* Cu4Zn3Sn (Im-3m): r2SCAN meta-GGA red-green coordinate a* minus yellow-blue coordinate b* -5.0
* rock-salt LaTe (Fm-3m, cubic), wavelength: 633, thickness: 10: DFT (PBEsol) red-green coordinate a* minus yellow-blue coordinate b* 11
* Na2Ca2Bi3 (I2_13, cubic): r2SCAN meta-GGA red-green coordinate a* minus yellow-blue coordinate b* 28
* Th4GeTeSe2 (P4/mmm, tetragonal): r2SCAN+rVV10 red-green coordinate a* minus yellow-blue coordinate b* 10
* Mg3Pt4In8 (Pm-3m): r2SCAN+rVV10 red-green coordinate a* minus yellow-blue coordinate b* 3.0
* La4NiTe4 (P-43m, cubic): r2SCAN meta-GGA red-green coordinate a* minus yellow-blue coordinate b* -13
* Ti8C3N5 (R-3m, rhombohedral): r2SCAN meta-GGA red-green coordinate a* minus yellow-blue coordinate b* 10
* Co3NiSi8 (Pm-3m, cubic): r2SCAN meta-GGA red-green coordinate a* minus yellow-blue coordinate b* 9.0
* LiCu (Pm-3m, cubic): r2SCAN meta-GGA red-green coordinate a* minus yellow-blue coordinate b* -10
* LiCuGa2 (Fm-3m, cubic): r2SCAN+rVV10 red-green coordinate a* minus yellow-blue coordinate b* 1.0
* KCu3Au2 (P6/mmm): r2SCAN meta-GGA red-green coordinate a* minus yellow-blue coordinate b* -4.0
* Li2BaEr4Te6 (R3m, rhombohedral): r2SCAN meta-GGA red-green coordinate a* minus yellow-blue coordinate b* 15
* CaNd3Sc4Te8 (R-3m, rhombohedral): r2SCAN meta-GGA red-green coordinate a* minus yellow-blue coordinate b* 41
* In8GeO8 (Fm-3m, cubic), wavelength: 633, thickness: 10: DFT (PBEsol) red-green coordinate a* minus yellow-blue coordinate b* 39
* Li2BaY2Sc2Te6 (R-3m, rhombohedral): r2SCAN meta-GGA red-green coordinate a* minus yellow-blue coordinate b* 34
* Cu5Si (P-62m): r2SCAN meta-GGA red-green coordinate a* minus yellow-blue coordinate b* -17
* Zr2CN (R-3m, rhombohedral): r2SCAN meta-GGA red-green coordinate a* minus yellow-blue coordinate b* 27
* NdScTe2 (R-3m): r2SCAN meta-GGA red-green coordinate a* minus yellow-blue coordinate b* 31
* La8GeSb5 (I-4, tetragonal): r2SCAN+rVV10 red-green coordinate a* minus yellow-blue coordinate b* 6.0